Calculated properties

We ran r2SCAN on HSE06 geometries on a substitutional Li impurity in C (Fd-3m) (charge state -1, S = 1, approximately Cs symmetry) (remark: such values missed their lab check; not corrected for spin contamination; D's sign means little) and found that its zero-field splitting D (spin-spin part only) is 2212 MHz and its size of the zero-field splitting E (spin-spin part only) is 716 MHz. When N substituting for O in ZrSiO4 (I41/amd) (q = +3, S = 1, approximate C1 symmetry) is calculated with r2SCAN on HSE06 geometries (remark: such values missed their lab check; this charge is never the stable one; a lower, rearranged state exists; not corrected for spin contamination), the zero-field splitting D (spin-spin part only) is 46179 MHz and the size of the zero-field splitting E (spin-spin part only) is 312 MHz.